First-principles data

| formula | symmetry | method | net magnetization [μB/atom] |
|---|---|---|---|
| Ba$_2$VWO$_6$ | Fm-3m | r2SCAN+U | 0.0 |